Computed values

Task: estimate the HSE06@PBE result for the trigonal GeSi5(11-20) surface (P3m1) (3.9 Å thick hydrogen-passivated film).
Answer: calculated band gap 2.8 eV